Simulation summary

According to r2SCAN, orthorhombic Ag₃Sn ([010], [001] shear strain component = +3%) has a calculated band gap of 0.00 eV. Experimentally, unstrained Ag3Sn (Pmmn) has a band gap of 0 eV (a metal, no gap). At the vdW-DF-cx level, the yttrium scandium nitride YScN₂ (space group C2) (+2% (010) biaxial strain, out-of-plane dimension fixed) (remark: doubtful: the gap is so narrow that the bands may be crossed or inverted) shows a calculated band gap of 0.05 eV. At the HSE06+D3(BJ) level, HoSCl (space group Pmmn) (under uniaxial strain of +1.5% in the [001] direction) (remark: doubtful: the run may have ended in a false, metastable or unconverged electronic or spin state) shows a calculated band gap of 3.54 eV. At the HSE06 level, In₆GaP₂Sb₅ (space group R3m) shows a calculated band gap of 0.00 eV. At the PBEsol level, Sc₂Al₂B₃N₇ (space group Imm2) shows a calculated band gap of 1.23 eV. At the HSE06 level, intermetallic Hf₃Ga₃Al₂ (space group Pmmm) (with the lattice vectors of Ti₃Ga₃Al₂) shows a calculated band gap of 0.00 eV. According to HSE06, ordered SnS₀.₄Te₀.₆ (space group R3̄m) has a calculated band gap of 0.00 eV. According to PBEsol, YSc5AlN7 (space group R3m) has a calculated band gap of 0.00 eV. At the evGW0@r²SCAN level, ZnIn2GeO6 (space group R3) shows a calculated band gap of 3.50 eV. At the HSE06+D3(BJ) level, NbSn₂SSe₅ (space group P3m1) shows a calculated band gap of 0.00 eV. According to WC, the calcium antimonide CaSb (space group P6₃/mmc) (+4.5% (0001) biaxial strain, out-of-plane dimension fixed) has a calculated band gap of 0.00 eV. At the HSE06 level, intermetallic Fe₄Pt₆CoNi (space group P4/mmm) (at 4 GPa) shows a calculated band gap of 0.00 eV. According to LDA, Ta6FeSb2 (space group P-62m) has a calculated band gap of 0.00 eV. According to ωB97X, the cesium rubidium manganese oxide CsRb₂MnO₄ (space group I4̄2m) (at 0.5 GPa) has a calculated band gap of 8.91 eV. At the r2SCAN level, the barium zirconium palladium oxide Ba₂ZrPdO₆ (space group Fm3̄m) shows a calculated band gap of 1.42 eV. At the PBEsol level, ordered ZnS₀.₅Se₀.₂₅Te₀.₂₅ (space group I4̄2m) shows a calculated band gap of 1.24 eV. At the GW (G0W0 from PBE) level, HfSiO₄ (space group P4̄m2) shows a calculated band gap of 4.11 eV. In experiments on HfSiO4 (amorphous), the band gap is 6.0 eV. At the HSE06+D3(BJ) level, W3ZrS6Te2 (space group Imm2) (+2% uniaxial strain along [001]) shows a calculated band gap of 0.00 eV. At the PBEsol level, Hf₄CN₃ (space group C2/c) ([010], [100] shear strain component = +4.5%) shows a calculated band gap of 0.00 eV. According to TASK, CsTaAs₂O₈ (space group C2/m) (+1% (010) biaxial strain, out-of-plane dimension fixed) has a calculated band gap of 4.53 eV. At the HSE06 level, the strontium iron bismuth oxide SrFeBi₂O₆ (space group R3) (under uniaxial strain of +1% in the [0001] direction) shows a calculated band gap of 0.39 eV. According to HSE06, HfNiSi2 (space group Cmcm) has a calculated band gap of 0.00 eV. According to HSE06+D3(BJ), C₁₄H₈N₂ (space group P2₁) (at 1.5 GPa) (remark: doubtful: the cell isn't fully relaxed) has a calculated band gap of 3.21 eV. At the HSE06+D3 level, ferroelectric thiourea (CH₄N₂S) shows a calculated band gap of 4.60 eV. At the HSEsol level, BiAs3Te6 (space group P21/m) shows a calculated band gap of 0.65 eV. At the r²SCAN-L level, the vanadium chromium manganese germanide VCrMnGe (space group F4̄3m) (under uniaxial strain of -1.2% in the [110] direction) (remark: doubtful) shows a calculated band gap of 0.00 eV. According to PBEsol, intermetallic Mo₃Ru₄Co (space group Cmm2) has a calculated band gap of 0.00 eV. According to GAM, NbTi4Mo5 (space group P4/mmm) has a calculated band gap of 0.00 eV. At the LDA level, Sn4STe3 (space group R3m) (on the lattice of Ge4STe3) shows a calculated band gap of 0.00 eV. At the r2SCAN level, Ba3SSe2 (space group P-3m1) shows a calculated band gap of 2.41 eV. At the HSE06+D3 level, AsS₂ (space group C2/m) shows a calculated band gap of 1.52 eV. At the PBEsol level, the nickel silicide Ni₅Si (space group Pmmn) (nonmagnetic calculation) shows a calculated band gap of 0.00 eV.